| compound | symmetry | system | functional | remark | E_form [eV atom⁻¹] | experiment |
|---|---|---|---|---|---|---|
| Zn5S3Se2 | R3m | - | PET-MAD-S 1.6 (machine-learned potential) | - | -0.95 | - |
| cesium tantalum selenide (CsTaSe3) | P6_3mc | - | r2SCAN+rVV10 | doubtful: it includes the strain energy of another functional's geometry | -1.17 | - |
| BaSb2 | P6/mmm | - | PET-MAD-S 1.6 (machine-learned potential) | - | -0.82 | - |
| CuCo2 | C2/m | - | PET-OMat-S (machine-learned potential) | - | 0.10 | - |
| tantalum manganese silicide (Ta6Mn16Si7) | R-3m | - | PBE | - | -0.41 | - |
| lanthanum bismuth iron oxide (LaBiFe2O6) | R3 | - | PW91 | doubtful: it includes the strain energy of another functional's geometry | -1.78 | - |
| barium tungsten oxide (BaWO3) | Pm-3m | - | LDA | doubtful: it includes the strain energy of another functional's geometry | -2.77 | - |
| bismuth antimonide | R3m | - | PBE+D3 | - | -0.01 | - |
| lithium nickel zirconium oxide (Li2NiZrO4) | C2/m | - | PW91 | - | -2.36 | - |
| TiNi2Cu | Fm-3m | - | PBE | - | -0.29 | - |
| ZrHf3Si2Ge2 | Pmm2 | - | PET-OMat-S (machine-learned potential) | - | -0.49 | - |
| yttrium scandium indium nitride (YSc6InN8) | C2/m | - | PBEsol | - | -1.74 | - |
| Zr2SSe3 | P-3m1 | P-3m1 order with 25% unlike pairs | r²SCAN | doubtful: it includes the strain energy of another functional's geometry | -1.62 | - |
| ruthenium cobalt silicide (RuCoSi4) | P4/mmm | - | PBEsol | - | -0.44 | - |
| niobium molybdenum oxide (Nb3MoO8) | C222 | - | BLYP | doubtful: it includes the strain energy of another functional's geometry | -2.44 | - |
| indium gallium aluminum sulfide (InGa2AlS6) | Cm | - | MACE-MPA-0 (machine-learned potential) | - | -0.62 | - |
| HfZr4WN6 | Pm | - | AM05 | doubtful: it includes the strain energy of another functional's geometry | -1.74 | - |
| copper zinc tin oxide (Cu2ZnSnO4) | P4mm | - | LDA | doubtful: it includes the strain energy of another functional's geometry | -0.96 | - |
| tantalum niobium selenide (TaNbSe5) | I4mm | - | LDA | - | -0.15 | - |
| Sn3ZnSeTe3 | R3m | - | AM05 | - | -0.15 | - |
| Hg2SSe | P3m1 | - | PBEsol+D3 | - | -0.22 | - |
| ruthenium cobalt nickel silicide (RuCoNiSi6) | P3m1 | - | r²SCAN | doubtful: it includes the strain energy of another functional's geometry | -0.35 | - |
| iron phosphorus trisulfide | C2/m | - | MACE-MPA-0 (machine-learned potential) | not the ground state; doubtful: it includes the strain energy of another functional's geometry | -0.23 | - |
| titanium niobium vanadium silicide (Ti2NbVSi4) | Pmm2 | - | revPBE | doubtful: it includes the strain energy of another functional's geometry | -0.39 | - |
| stannic oxide | P6_222 | - | PBE | doubtful: it includes the strain energy of another functional's geometry | -1.16 | SnO2 (rutile, P42/mnm): formation enthalpy = -138.8 kcal/mol |
| Mg2Cd3S4Se | R3m | - | PBEsol | - | -0.94 | - |
| In3Al2AsSb4 | R3m | - | LAK | doubtful: it includes the strain energy of another functional's geometry | -0.25 | - |
| Zr3C | R-3c | - | MACE-MPA-0 (machine-learned potential) | - | -0.41 | - |
| zirconium hafnium silicide (ZrHfSi2) | Pmmm | - | PBE | - | -0.51 | - |
| In4Sb3As | P-43m | - | r2SCAN+D3(BJ) | doubtful: it includes the strain energy of another functional's geometry | -0.23 | - |
| Hg5STe4 | R3m | - | PBEsol | - | -0.13 | - |
| Ca3Ni4As4 | I-43m | - | PBE | - | -0.69 | - |